According to PBEsol, the (100) face of ReTc3 in Pm-3n has a specific surface energy of 3.17 J/m^2.

At the r²SCAN+rVV10 level, the (001) surface of CaHgPoTe in Pmmm shows a specific surface energy of 0.36 J/m^2.

Experiment gives Ge (Fd-3m) a surface energy of 1.06 J/m² ({111} implied). According to r2SCAN, the (110) face of germanium in I41/a has a specific surface energy of 0.78 J/m^2.

According to r2SCAN, the (012) face of Mn2Ni in Pnma has a specific surface energy of 1.96 J/m^2.

According to r²SCAN+rVV10, the (11-2) face of monoclinic dinitrogen tetroxide has a specific surface energy of 0.16 J/m^2.

At the r2SCAN level, the (110) face of Mn4Rh2IrPt in I4/mmm shows a specific surface energy of 2.28 J/m^2.

At the r2SCAN level, the (10-10) face of Be5B12 in R3m shows a specific surface energy of 1.70 J/m^2.

According to r2SCAN, the (110) face of ScNiCuGa in F-43m (no spin) has a specific surface energy of 1.42 J/m^2.